DFT results

compound & space group & case & functional & remark & result \\
\hline
Li₃In₅O₉ & Cm, monoclinic & - & r2SCAN meta-GGA & - & formation energy -1.86 eV/atom \\
K₃Ag₃Bi₂ & R-3m, rhombohedral & (0001) face & r2SCAN meta-GGA & may be polar & surface energy 0.33 J/m2 \\
YSc2 & P6/mmm & (20-21) surface & r2SCAN meta-GGA & - & surface energy 1.11 J/m2 \\
Y₁₀Pt₅Bi & P4/nbm, tetragonal & - & r2SCAN meta-GGA & - & density 8.53 g/cm³; energy above competing phases 28 meV/atom; cohesive energy 5.52 eV/atom; states at Fermi level 0.88 per eV per atom \\
NiCu₁₂Ga₃ & P6₃/mmc, hexagonal & - & r2SCAN meta-GGA & - & volume 11.9 Å³/atom \\
Be₂GaSi₂N₅ & C222₁, orthorhombic & - & HSE06 hybrid DFT & - & calculated band gap 4.75 eV \\
Ni₃B & Pnma, orthorhombic & (001) face, no spin & r2SCAN meta-GGA & - & work function 5.06 eV \\
LiIn₂Al₂Sb₃Te₂ & I-4m2, tetragonal & - & HSE06 hybrid DFT & - & calculated least direct gap 1.25 eV; calculated band gap with spin-orbit coupling 1.00 eV \\
Mn₃In₃TiSbO₁₂ & P2₁3, cubic & - & r2SCAN+U & the magnetic order is undecided & net magnetic moment 0.00 μB/atom \\
InAlO₃ & Pna2₁, orthorhombic & - & HSE06 hybrid DFT & - & formation energy -2.32 eV/atom \\
MnFe7Co3Al & Pmm2 & (001) surface, slab: large & learned potential, on a structure that it relaxed and DFT didn't & - & adsorption energy of H by a learned potential, on a structure that it relaxed and DFT didn't -0.04 eV; adsorption energy of N by a learned potential, on a structure that it relaxed and DFT didn't -1.07 eV; adsorption energy of H less that of N by a learned potential, on a structure that it relaxed and DFT didn't 1.02 eV \\
K₃Y₃AgMg₃CdAlSe₅S₇ & P1, triclinic & - & r2SCAN+rVV10 & - & bulk modulus 50 GPa \\
NiGeO₃ & R-3, rhombohedral & (0001) face & r2SCAN meta-GGA & - & surface energy 1.01 J/m2 \\
MoTeO6 & P21/c & - & r2SCAN+U & - & shear modulus 94 GPa; Young's modulus 205 GPa \\
LuHf2B6 & R-3m & - & r2SCAN meta-GGA & - & bulk modulus 232 GPa \\
LuCo4B4 & P42/n & - & r2SCAN meta-GGA & - & volume 9.8 Å³/atom \\